First-principles data

Compound  Space group  Case  Functional  Remark  Result
MgSc3Ni2  P4/mmm  -  r2SCAN+rVV10  -  formation energy -0.34 eV per atom
LaPdGaAl2  -  (100) film, about 9 Å thick ({100} on the underlying tetragonal axes)  r2SCAN meta-GGA  -  calculated band gap 0.00 eV
LaRuSbO6  P312  -  r2SCAN meta-GGA  doubtful: the gap is so narrow that the bands may be crossed or inverted  calculated band gap 0.13 eV
Cd4Hg2Se5Te  P3m1  Ga_Hg (site 2 of 2), 1 of 6 replaced  Hartree-Fock  doubtful  net spin moment of the cell 0.000 μB; largest spin moment on one atom 0.000 μB